{"formula": "AuCuAlInTe4", "sg": "C2", "xc": "vdW-DF3-opt2", "remark": "doubtful: it includes the strain energy of another functional's geometry", "mixing energy relative to AuCuIn2Te4 and AuCuAl2Te4 in the I-4 structure [meV per atom]": 6.424}